First-principles data

Na2MgZnSbAs (Pmm2)
functional: BLYP+D3
remark: doubtful: the cell and its end members may not have kept one structure
mixing energy relative to Na₂MgZnAs₂ and Na₂MgZnSb₂ in the P4̄m2 structure: 12.45 meV per atom